Computed values

- product complex of the gas-phase ligand exchange Co(acac)2 + AlH3 → CoH(acac) + AlH2(acac), quartet; acac: acetylacetonate: ωB97X-D3(BJ) O–Al Mayer BO (additional inter-reactant bond) 0.37, sum of Hirshfeld charges on the atoms of the first reactant 0.11 e, net unpaired spin population on the atoms from the first reactant 2.85